rhombohedral CuSr₂O₂Cl (space group R-3m, rhombohedral), F-for-O substitution (F(O)), 1 in 8 by r2SCAN+D4 → theoretical widest band gap in the vicinity of the Fermi level 0.993 eV, theoretical ε(lowest unoccupied) − ε(highest occupied) 0.993 eV